Computed values

## LaCrH6 [R-3m]
DFT (LDA) results
largest spin moment on one atom: 2.457 μB

## trigonal PbNi2F6 [P-31m]
r2SCAN+SOC results
largest spin moment on one atom: 1.753 μB
largest orbital moment on one atom, in size: 0.087 μB